Calculated properties

crystal	space group	theory	result
YMg<sub>6</sub>Zr	P-6m2	DFT-r2SCAN	unscreened plasma energy of free electrons 2.89 eV; least unscreened plasma energy over polarisations 2.72 eV; lowest plasmon 12.08 eV; plasmonic quality −ε1/ε2 at 633 nm 0.31; sunlight absorbed by an opaque piece 40 %; daylight through a 10 nm film 24 %
Cm<sub>2</sub>Sb	I4/mmm	r2SCAN+rVV10	unscreened plasma energy of free electrons 3.27 eV; least unscreened plasma energy over polarisations 2.36 eV; lowest plasmon 13.54 eV; sunlight absorbed by an opaque piece 54 %; daylight through a 10 nm film 35 %; width of hyperbolic range 0.00 eV